Simulation summary

[GGA-PBE] InAlO3 in Cm (remark: doubtful): hole mass (harmonic mean over directions) = 2.788 m_e
[GGA-PBE] WMoSe4, sheet, +2% biaxial strain in its plane (remark: doubtful): hole mass (harmonic mean over directions) = 0.709 m_e
[GGA-PBEsol] ordered Mg₀.₅Zn₀.₅O in R3̄m, #166, +2.25% biaxial strain in the (0001) plane: hole mass (harmonic mean over directions) = 1.208 m_e
[PBE+D3(BJ)] GaAl3N4 in Pm, -1% uniaxial strain along [100]: hole mass (harmonic mean over directions) = 0.668 m_e
[DFT-LDA] cesium rubidium magnesium iodide CsRbMg₂I₆ in P6̄m2, #187: hole mass (harmonic mean over directions) = 0.757 m_e
[PBE+D3(BJ)] magnesium telluride MgTe in F4̄3m, #216: hole mass (harmonic mean over directions) = 0.384 m_e
[PBE+D3(BJ)] In₃GaSe₂S₂ in P3m1, #156, -1.2% biaxial strain in the (0001) plane: hole mass (harmonic mean over directions) = 0.271 m_e, energy relative to the unstrained cell = 2.584 meV/atom, mean in-plane stress, positive in tension = -1.155 GPa
[r2SCAN meta-GGA] KBiO2 in R-3m: hole mass (harmonic mean over directions) = 2.373 m_e, shear modulus (Hill average) = 40.70 GPa, Young's modulus (Hill average) = 103.7 GPa, elastic constant C11 = 150.0 GPa, elastic constant C12 = 52.72 GPa